DD-PBE0 on HSE06 geometries predicts that a substitutional Al impurity at the Hf site adjacent to a substitutional Sn impurity at the Hf site in monoclinic HfO$_2$ in P2$_1$/c, No. 14 (charge 0, spin 1/2, about C1 symmetry, nucleus: O with 1 Al at 2.11 Å, 1 Hf at 2.28 Å and 1 Sn at 2.28 Å, with the most spin) (remark: a lower, rearranged state exists) has a ¹⁷O Fermi contact term of -46.7 MHz, an axial component of the ¹⁷O hyperfine tensor, (A∥ − A$_{iso}$)/2 of -127 MHz, a ¹⁷O nuclear quadrupole coupling e²Qq/h of -14.0 MHz and a spin density integrated over the atom's Voronoi cell of 0.870 electrons. DD-PBE0 on HSE06 geometries predicts that Pt on Al's site in α-Al2O3 in R-3c (charge -2, spin 1/2, about C1 symmetry, nucleus: O with 3 Al at 1.79 to 1.88 Å and 1 Pt at 2.12 Å, 2.12 Å from the atom with the most spin) (remark: this charge is never the stable one) has a ¹⁷O Fermi contact term of -54.8 MHz, an axial component of the ¹⁷O hyperfine tensor, (A∥ − A$_{iso}$)/2 of -14.2 MHz, a ¹⁷O nuclear quadrupole coupling e²Qq/h of 1.55 MHz and a spin density integrated over the atom's Voronoi cell of 0.078 electrons.